{"compound": "MoSi2-type Au2Al", "system": "(110) in-plane biaxial strain of +2%", "method": "EAM (force field)", "wavenumber of the lowest-lying optical phonon at the Brillouin zone centre (negative if imaginary) [cm^-1]": 83.50}
{"compound": "CsInCl2", "space_group": "R-3m", "method": "HSE", "calculated energy band gap [eV]": 3.58}